Computed values

crystal & symmetry & functional & energy of mixing from Ga2AlPTe3 and In2AlPTe3 in the Cm structure [meV/atom] \\
\hline
InGaAlPTe$_{3}$ & Cm & r²SCANh & -2.452 \\